ScInAl2N4 (P2/m), at 6 GPa | DD-r2SCANH | theoretical Eg^dir: 3.310 eV
InZn2Ca (P4/mmm) | HSE06 | theoretical band-gap energy: 0.00 eV
Al2Ti5 (C2/m) | r2SCAN (remark: without LO-TO splitting) | maximum zone-center phonon frequency (no LO-TO splitting): 328 cm-1
HgCdSeTe (P3m1) | PBEsol (remark: without LO-TO splitting) | maximum zone-center phonon frequency (no LO-TO splitting): 178 cm-1
CdPd2Zr (Fm-3m), keeping the ZrPd2In lattice | HSE06 | N(E) within ~0.2 eV of EF: 0.501 states/eV per atom | average Fermi velocity: 6.293 10⁵ m/s
CaBa2B2Se6 (C2/m) | HSE06 | theoretical band-gap energy: 2.57 eV
BiHgKF6 (P-6) | PBEsol (remark: without LO-TO splitting) | maximum zone-center phonon frequency (no LO-TO splitting): 390 cm-1
delafossite ScCuO2 (R-3m), -0.8% uniaxial strain along [1-100] | SevenNet-0 (machine-learned potential) | energy relative to the unstrained structure: 0.368 meV per atom | tension-positive uniaxial stress: -1.120 GPa
CdHg5S2Te4 (P3m1) | MACE-MPA-0 (machine-learned potential) | volume per atom: 33.7 Å3/atom
GaMoHf (Imma) | BLYP | N(E) within ~0.2 eV of EF: 0.712 states/eV per atom
ZnSc2InN (P4/mmm) | MACE-MPA-0 (machine-learned potential) | formation energy per atom: -0.76 eV atom⁻¹
Zn3Hg2MgTe6 (P3m1), uniaxial strain ε = -3.6% along [0001] | HSE06 | volume per atom: 31.4 Å3/atom